{"formula": "C40 titanium disilicide(0001)", "case": "8.7 Å thin film", "xc": "PBEsol", "near-Fermi-level density of states (DOS, window half-width ≈ 0.2 eV) [states/eV per atom]": 0.490}
{"formula": "Pt6Zn5Zr(010)", "sg": "#65", "case": "18.0 Å thin film", "xc": "r2SCAN+SOC", "near-Fermi-level density of states (DOS, window half-width ≈ 0.2 eV) [states/eV per atom]": 0.418}
{"formula": "Ag2Mg6Pt(10-10)", "sg": "#164", "case": "8.1 Å thin film", "xc": "HSE06", "remark": "doubtful: the cells may differ in a second way, such as a distortion that only some of them made, so their differences needn't come from the stated change", "near-Fermi-level density of states (DOS, window half-width ≈ 0.2 eV) [states/eV per atom]": 0.362}
{"formula": "CaGa2Sn(001)", "sg": "#62", "case": "11.3 Å thin film", "xc": "AM05", "remark": "doubtful", "near-Fermi-level density of states (DOS, window half-width ≈ 0.2 eV) [states/eV per atom]": 0.407}
{"formula": "Ti3FeN", "sg": "Cmcm", "case": "(110) surface, 11.4 Å film", "xc": "optPBE-vdW", "near-Fermi-level density of states (DOS, window half-width ≈ 0.2 eV) [states/eV per atom]": 0.810}
{"formula": "Hf2InN", "sg": "#160", "xc": "r2SCAN", "near-Fermi-level density of states (DOS, window half-width ≈ 0.2 eV) [states/eV per atom]": 0.356, "average band velocity magnitude at EF [10⁵ m/s]": 5.053}
{"formula": "CuGe2Mg2Ni(010)", "sg": "#72", "case": "18.5 Å thin film", "xc": "HSE06", "near-Fermi-level density of states (DOS, window half-width ≈ 0.2 eV) [states/eV per atom]": 0.378}
{"formula": "Al5CuNi2(11-20)", "sg": "#160", "case": "4.2 Å thin film", "xc": "PBEsol", "near-Fermi-level density of states (DOS, window half-width ≈ 0.2 eV) [states/eV per atom]": 0.741}
{"formula": "Mo2NbS10Ti2", "sg": "#8", "case": "free-standing 2D crystal, layer number N = 1", "xc": "rVV10", "near-Fermi-level density of states (DOS, window half-width ≈ 0.2 eV) [states/eV per atom]": 0.575}
{"formula": "Ag3Au2In2(001)", "sg": "#12", "case": "13.1 Å thin film", "xc": "r2SCAN+SOC", "remark": "doubtful", "near-Fermi-level density of states (DOS, window half-width ≈ 0.2 eV) [states/eV per atom]": 0.370}
{"formula": "SrCa4Mg", "sg": "P4/mmm", "case": "(101) surface, 11.6 Å film", "xc": "PBEsol", "near-Fermi-level density of states (DOS, window half-width ≈ 0.2 eV) [states/eV per atom]": 1.212}
{"formula": "MoReS3Te", "sg": "#31", "case": "free-standing 2D crystal, 2L", "xc": "r2SCAN+D3(BJ)-ATM", "remark": "doubtful: the differences between the cells may be largely numerical noise or rounding", "near-Fermi-level density of states (DOS, window half-width ≈ 0.2 eV) [states/eV per atom]": 0.593}
{"formula": "Ag3Zr2", "sg": "#139", "xc": "PBEsol", "near-Fermi-level density of states (DOS, window half-width ≈ 0.2 eV) [states/eV per atom]": 0.451, "GH [GPa]": 39.79, "modulus of elasticity (Hill average) [GPa]": 107.2, "elastic modulus C11 [GPa]": 148.1, "elastic modulus C12 [GPa]": 100.4, "elastic modulus C13 [GPa]": 107.4}
{"formula": "HfP2Pd2(11-20)", "sg": "#164", "case": "7.8 Å thin film", "xc": "r2SCAN-L", "near-Fermi-level density of states (DOS, window half-width ≈ 0.2 eV) [states/eV per atom]": 0.570}
{"formula": "Ni5Pd(11-20)", "sg": "#187", "case": "3.8 Å thin film", "xc": "HSE06", "near-Fermi-level density of states (DOS, window half-width ≈ 0.2 eV) [states/eV per atom]": 0.239, "spin polarization near the Fermi level [%]": 20.83, "largest atomic spin magnetic moment [Bohr magnetons]": 1.260}
{"formula": "CoFePt2(010)", "sg": "#8", "case": "5.4 Å thin film", "xc": "HSE06", "near-Fermi-level density of states (DOS, window half-width ≈ 0.2 eV) [states/eV per atom]": 0.363, "spin polarization near the Fermi level [%]": -12.95, "largest atomic spin magnetic moment [Bohr magnetons]": 3.529}